First-principles data

According to r²SCAN + spin-orbit coupling, hole transport in ABW-type RbAlSiO$_4$ has an absolute Seebeck coefficient S(T = 600 K) at doping level N = 1e+18 cm⁻³ of 777 μV/K, an absolute Seebeck coefficient S(T = 600 K) at doping level N = 1e+19 cm⁻³ of 578 μV/K, an absolute Seebeck coefficient S(T = 600 K) at doping level N = 1e+20 cm⁻³ of 381 μV/K and an absolute Seebeck coefficient S(T = 600 K) at doping level N = 1e+21 cm⁻³ of 187 μV/K.
According to r²SCAN + spin-orbit coupling, CB electrons in CeHf$_3$O$_8$ [P$\bar{1}$] (remark: The electrons are so heavy that they may hop rather than move in bands, which the calculation assumes) has an absolute Seebeck coefficient S(T = 600 K) at doping level N = 1e+18 cm⁻³ of -852 μV/K, an absolute Seebeck coefficient S(T = 600 K) at doping level N = 1e+19 cm⁻³ of -654 μV/K, an absolute Seebeck coefficient S(T = 600 K) at doping level N = 1e+20 cm⁻³ of -456 μV/K and an absolute Seebeck coefficient S(T = 600 K) at doping level N = 1e+21 cm⁻³ of -256 μV/K.
At the r²SCAN+U + spin-orbit coupling level, CB electrons in MgNiF$_6$ [R$\bar{3}$] (remark: The electrons are so heavy that they may hop rather than move in bands, which the calculation assumes) shows an absolute Seebeck coefficient S(T = 600 K) at doping level N = 1e+18 cm⁻³ of -877 μV/K, an absolute Seebeck coefficient S(T = 600 K) at doping level N = 1e+19 cm⁻³ of -679 μV/K, an absolute Seebeck coefficient S(T = 600 K) at doping level N = 1e+20 cm⁻³ of -480 μV/K and an absolute Seebeck coefficient S(T = 600 K) at doping level N = 1e+21 cm⁻³ of -281 μV/K.
According to r²SCAN + spin-orbit coupling, hole transport in Ba$_3$SrTa$_2$O$_9$ [P$\bar{3}$m1] has an absolute Seebeck coefficient S(T = 600 K) at doping level N = 1e+18 cm⁻³ of 828 μV/K, an absolute Seebeck coefficient S(T = 600 K) at doping level N = 1e+19 cm⁻³ of 629 μV/K, an absolute Seebeck coefficient S(T = 600 K) at doping level N = 1e+20 cm⁻³ of 431 μV/K and an absolute Seebeck coefficient S(T = 600 K) at doping level N = 1e+21 cm⁻³ of 233 μV/K.
At the HSE06 + spin-orbit coupling level, electron transport in potassium platinum chloride (K2PtCl4) [P4/mmm, No. 123] shows an absolute Seebeck coefficient S(T = 600 K) at doping level N = 1e+18 cm⁻³ of -622 μV/K, an absolute Seebeck coefficient S(T = 600 K) at doping level N = 1e+19 cm⁻³ of -424 μV/K, an absolute Seebeck coefficient S(T = 600 K) at doping level N = 1e+20 cm⁻³ of -233 μV/K and an absolute Seebeck coefficient S(T = 600 K) at doping level N = 1e+21 cm⁻³ of -80 μV/K.
At the r²SCAN + spin-orbit coupling level, hole transport in ordered MgSn$_{0.5}$Si$_{0.5}$As$_2$ [I$\bar{4}$] shows an absolute Seebeck coefficient S(T = 600 K) at doping level N = 1e+18 cm⁻³ of 643 μV/K, an absolute Seebeck coefficient S(T = 600 K) at doping level N = 1e+19 cm⁻³ of 446 μV/K, an absolute Seebeck coefficient S(T = 600 K) at doping level N = 1e+20 cm⁻³ of 259 μV/K and an absolute Seebeck coefficient S(T = 600 K) at doping level N = 1e+21 cm⁻³ of 113 μV/K.
According to r²SCAN + spin-orbit coupling, hole transport in BiInTe$_2$ [R3m] (remark: The undoped crystal's own electrons and holes change the coefficient by 10 μV/K or more up to 10²⁰ per cm³ at 300 K, up to 10²⁰ at 600 K and up to 10²⁰ at 900 K, and the second set's often at heavier doping and lower temperature too. Those values hang on the overlap, and on giving electrons and holes the same relaxation time. r2SCAN can close a real gap. HSE06 gives these bands no gap) has an absolute Seebeck coefficient S(T = 600 K) at doping level N = 1e+18 cm⁻³ of 18 μV/K, an absolute Seebeck coefficient S(T = 600 K) at doping level N = 1e+19 cm⁻³ of 26 μV/K, an absolute Seebeck coefficient S(T = 600 K) at doping level N = 1e+20 cm⁻³ of 82 μV/K and an absolute Seebeck coefficient S(T = 600 K) at doping level N = 1e+21 cm⁻³ of 67 μV/K.
At the r²SCAN + spin-orbit coupling level, CB electrons in Lu$_3$AlO$_6$ [R$\bar{3}$] shows an absolute Seebeck coefficient S(T = 600 K) at doping level N = 1e+18 cm⁻³ of -467 μV/K, an absolute Seebeck coefficient S(T = 600 K) at doping level N = 1e+19 cm⁻³ of -272 μV/K, an absolute Seebeck coefficient S(T = 600 K) at doping level N = 1e+20 cm⁻³ of -102 μV/K and an absolute Seebeck coefficient S(T = 600 K) at doping level N = 1e+21 cm⁻³ of -65 μV/K.
At the r²SCAN + spin-orbit coupling level, hole transport in rock-salt TbN (remark: The undoped crystal's own electrons and holes change the coefficient by 10 μV/K or more up to 10¹⁹ per cm³ at 600 K and up to 10²⁰ at 900 K, and the second set's often at heavier doping and lower temperature too. Those values, of which some even have their sign reversed, hang on the gap, and on giving electrons and holes the same relaxation time. r2SCAN usually makes a gap too narrow. In the DFT code and without spin-orbit coupling, HSE06 gives these bands a gap of 0.79 eV) shows an absolute Seebeck coefficient S(T = 600 K) at doping level N = 1e+18 cm⁻³ of -106 μV/K, an absolute Seebeck coefficient S(T = 600 K) at doping level N = 1e+19 cm⁻³ of 298 μV/K, an absolute Seebeck coefficient S(T = 600 K) at doping level N = 1e+20 cm⁻³ of 228 μV/K and an absolute Seebeck coefficient S(T = 600 K) at doping level N = 1e+21 cm⁻³ of 118 μV/K.
At the HSE06 + spin-orbit coupling level, holes in Al3O3N [R-3m] shows an absolute Seebeck coefficient S(T = 600 K) at doping level N = 1e+18 cm⁻³ of 808 μV/K, an absolute Seebeck coefficient S(T = 600 K) at doping level N = 1e+19 cm⁻³ of 609 μV/K, an absolute Seebeck coefficient S(T = 600 K) at doping level N = 1e+20 cm⁻³ of 412 μV/K and an absolute Seebeck coefficient S(T = 600 K) at doping level N = 1e+21 cm⁻³ of 225 μV/K.
According to HSE06 + spin-orbit coupling, CB electrons in BeSiSb$_2$ [I$\bar{4}$2d] has an absolute Seebeck coefficient S(T = 600 K) at doping level N = 1e+18 cm⁻³ of -524 μV/K, an absolute Seebeck coefficient S(T = 600 K) at doping level N = 1e+19 cm⁻³ of -331 μV/K, an absolute Seebeck coefficient S(T = 600 K) at doping level N = 1e+20 cm⁻³ of -161 μV/K and an absolute Seebeck coefficient S(T = 600 K) at doping level N = 1e+21 cm⁻³ of -68 μV/K.
According to r²SCAN + spin-orbit coupling, hole transport in fergusonite LaNbO$_4$ has an absolute Seebeck coefficient S(T = 600 K) at doping level N = 1e+18 cm⁻³ of 773 μV/K, an absolute Seebeck coefficient S(T = 600 K) at doping level N = 1e+19 cm⁻³ of 575 μV/K, an absolute Seebeck coefficient S(T = 600 K) at doping level N = 1e+20 cm⁻³ of 377 μV/K and an absolute Seebeck coefficient S(T = 600 K) at doping level N = 1e+21 cm⁻³ of 187 μV/K.
According to r²SCAN + spin-orbit coupling, electrons in YBiO4 [P21/c] has an absolute Seebeck coefficient S(T = 600 K) at doping level N = 1e+18 cm⁻³ of -485 μV/K, an absolute Seebeck coefficient S(T = 600 K) at doping level N = 1e+19 cm⁻³ of -290 μV/K, an absolute Seebeck coefficient S(T = 600 K) at doping level N = 1e+20 cm⁻³ of -122 μV/K and an absolute Seebeck coefficient S(T = 600 K) at doping level N = 1e+21 cm⁻³ of -42 μV/K.
At the r²SCAN + spin-orbit coupling level, electrons in MoZn7 [Fm-3m] (remark: The undoped crystal's own electrons and holes change the coefficient by 10 μV/K or more up to 10²¹ per cm³ at 300 K, up to 10²¹ at 600 K and up to 10²¹ at 900 K, and the second set's often at heavier doping and lower temperature too. Those values, of which some even have their sign reversed, hang on the overlap, and on giving electrons and holes the same relaxation time. HSE06 gives these bands no gap) shows an absolute Seebeck coefficient S(T = 600 K) at doping level N = 1e+18 cm⁻³ of 4 μV/K, an absolute Seebeck coefficient S(T = 600 K) at doping level N = 1e+19 cm⁻³ of 4 μV/K, an absolute Seebeck coefficient S(T = 600 K) at doping level N = 1e+20 cm⁻³ of 4 μV/K and an absolute Seebeck coefficient S(T = 600 K) at doping level N = 1e+21 cm⁻³ of 4 μV/K.
According to r²SCAN + spin-orbit coupling, electrons in cubic double perovskite BiNaRb2F6 has an absolute Seebeck coefficient S(T = 600 K) at doping level N = 1e+18 cm⁻³ of -755 μV/K, an absolute Seebeck coefficient S(T = 600 K) at doping level N = 1e+19 cm⁻³ of -557 μV/K, an absolute Seebeck coefficient S(T = 600 K) at doping level N = 1e+20 cm⁻³ of -359 μV/K and an absolute Seebeck coefficient S(T = 600 K) at doping level N = 1e+21 cm⁻³ of -165 μV/K.
At the HSE06 + spin-orbit coupling level, CB electrons in Cs$_2$TiF$_6$ [Fm$\bar{3}$m] (remark: The electrons are so heavy that they may hop rather than move in bands, which the calculation assumes) shows an absolute Seebeck coefficient S(T = 600 K) at doping level N = 1e+18 cm⁻³ of -869 μV/K, an absolute Seebeck coefficient S(T = 600 K) at doping level N = 1e+19 cm⁻³ of -671 μV/K, an absolute Seebeck coefficient S(T = 600 K) at doping level N = 1e+20 cm⁻³ of -472 μV/K and an absolute Seebeck coefficient S(T = 600 K) at doping level N = 1e+21 cm⁻³ of -272 μV/K.
According to r²SCAN + spin-orbit coupling, hole transport in Pt$_3$Bi$_2$S$_2$ [I2$_1$3] (remark: The undoped crystal's own electrons and holes change the coefficient by 10 μV/K or more up to 10²¹ per cm³ at 300 K, up to 10²¹ at 600 K and up to 10²¹ at 900 K, and the second set's often at heavier doping and lower temperature too. Those values, of which some even have their sign reversed, hang on the overlap, and on giving electrons and holes the same relaxation time. r2SCAN can close a real gap) has an absolute Seebeck coefficient S(T = 600 K) at doping level N = 1e+18 cm⁻³ of -14 μV/K, an absolute Seebeck coefficient S(T = 600 K) at doping level N = 1e+19 cm⁻³ of -14 μV/K, an absolute Seebeck coefficient S(T = 600 K) at doping level N = 1e+20 cm⁻³ of -14 μV/K and an absolute Seebeck coefficient S(T = 600 K) at doping level N = 1e+21 cm⁻³ of -8 μV/K.
According to r²SCAN+U + spin-orbit coupling, holes in layered LiCoO2 has an absolute Seebeck coefficient S(T = 600 K) at doping level N = 1e+18 cm⁻³ of 841 μV/K, an absolute Seebeck coefficient S(T = 600 K) at doping level N = 1e+19 cm⁻³ of 643 μV/K, an absolute Seebeck coefficient S(T = 600 K) at doping level N = 1e+20 cm⁻³ of 444 μV/K and an absolute Seebeck coefficient S(T = 600 K) at doping level N = 1e+21 cm⁻³ of 246 μV/K.
At the r²SCAN + spin-orbit coupling level, CB electrons in YbZn$_2$As$_2$ [P$\bar{3}$m1] (remark: The undoped crystal's own electrons and holes change the coefficient by 10 μV/K or more up to 10²⁰ per cm³ at 300 K, up to 10²¹ at 600 K and up to 10²¹ at 900 K, and the second set's often at heavier doping and lower temperature too. Those values hang on the overlap, and on giving electrons and holes the same relaxation time. r2SCAN can close a real gap. HSE06 gives these bands a gap of 0.55 eV) shows an absolute Seebeck coefficient S(T = 600 K) at doping level N = 1e+18 cm⁻³ of -73 μV/K, an absolute Seebeck coefficient S(T = 600 K) at doping level N = 1e+19 cm⁻³ of -73 μV/K, an absolute Seebeck coefficient S(T = 600 K) at doping level N = 1e+20 cm⁻³ of -72 μV/K and an absolute Seebeck coefficient S(T = 600 K) at doping level N = 1e+21 cm⁻³ of -61 μV/K.
At the r²SCAN + spin-orbit coupling level, hole transport in ordered ZrSe$_{0.5}$S$_{1.5}$ [C2/m] (remark: The undoped crystal's own electrons and holes change the coefficient by 10 μV/K or more up to 10¹⁹ per cm³ at 900 K, and the second set's often at heavier doping and lower temperature too. Those values hang on the gap, and on giving electrons and holes the same relaxation time. r2SCAN usually makes a gap too narrow. HSE06 gives these bands a gap of 1.26 eV) shows an absolute Seebeck coefficient S(T = 600 K) at doping level N = 1e+18 cm⁻³ of 640 μV/K, an absolute Seebeck coefficient S(T = 600 K) at doping level N = 1e+19 cm⁻³ of 445 μV/K, an absolute Seebeck coefficient S(T = 600 K) at doping level N = 1e+20 cm⁻³ of 258 μV/K and an absolute Seebeck coefficient S(T = 600 K) at doping level N = 1e+21 cm⁻³ of 91 μV/K.
According to HSE06 + spin-orbit coupling, holes in Ba2NBr [R-3m] has an absolute Seebeck coefficient S(T = 600 K) at doping level N = 1e+18 cm⁻³ of 773 μV/K, an absolute Seebeck coefficient S(T = 600 K) at doping level N = 1e+19 cm⁻³ of 575 μV/K, an absolute Seebeck coefficient S(T = 600 K) at doping level N = 1e+20 cm⁻³ of 377 μV/K and an absolute Seebeck coefficient S(T = 600 K) at doping level N = 1e+21 cm⁻³ of 186 μV/K.
At the HSE06 + spin-orbit coupling level, electrons in PtN2 [Pa-3] shows an absolute Seebeck coefficient S(T = 600 K) at doping level N = 1e+18 cm⁻³ of -791 μV/K, an absolute Seebeck coefficient S(T = 600 K) at doping level N = 1e+19 cm⁻³ of -593 μV/K, an absolute Seebeck coefficient S(T = 600 K) at doping level N = 1e+20 cm⁻³ of -400 μV/K and an absolute Seebeck coefficient S(T = 600 K) at doping level N = 1e+21 cm⁻³ of -231 μV/K.
At the HSE06 + spin-orbit coupling level, hole transport in YCu$_2$ScTe$_4$ [P2/m] shows an absolute Seebeck coefficient S(T = 600 K) at doping level N = 1e+18 cm⁻³ of 446 μV/K, an absolute Seebeck coefficient S(T = 600 K) at doping level N = 1e+19 cm⁻³ of 278 μV/K and an absolute Seebeck coefficient S(T = 600 K) at doping level N = 1e+20 cm⁻³ of 128 μV/K.
At the HSE06 + spin-orbit coupling level, CB electrons in In$_6$WO$_{12}$ [R$\bar{3}$] shows an absolute Seebeck coefficient S(T = 600 K) at doping level N = 1e+18 cm⁻³ of -421 μV/K, an absolute Seebeck coefficient S(T = 600 K) at doping level N = 1e+19 cm⁻³ of -229 μV/K and an absolute Seebeck coefficient S(T = 600 K) at doping level N = 1e+20 cm⁻³ of -76 μV/K.